{"compound": "Si2H6(ads) on a-Al2O3, OH site density 7.2 /nm²", "system": "coverage 0.90 per nm², intact", "method": "r2SCAN+rVV10", "remark": "one small patch, and a learned potential made the glass; the surface is metastable, as it has a lower form", "nearest nonbonded approach of adsorbate H to surface H [Å]": 1.85, "largest Δd(Si-H) on adsorption [Å]": 0.012, "largest Si-Si bond length change upon adsorption [Å]": -0.004}
{"compound": "trisilylamine adsorbed on Si(111), with one CH3 on each top Si atom", "system": "coverage 0.87 per nm², intact", "method": "r2SCAN+rVV10", "nearest nonbonded approach of adsorbate H to surface H [Å]": 2.43}
{"compound": "pyrrole adsorbed on Si0.5Ge0.5(100)-(2×1), with one H on each dimer atom", "system": "coverage 0.82 per nm², intact", "method": "r2SCAN+rVV10", "remark": "one random arrangement of the alloy", "nearest nonbonded approach of adsorbate H to surface H [Å]": 1.94}
{"compound": "Si(nPr)(OMe)3 adsorbed on TiN(111), with a full layer of NH in the places of the next N", "system": "coverage 0.68 per nm², intact", "method": "r2SCAN+rVV10", "remark": "an idealized termination", "nearest nonbonded approach of adsorbate H to surface H [Å]": 1.99}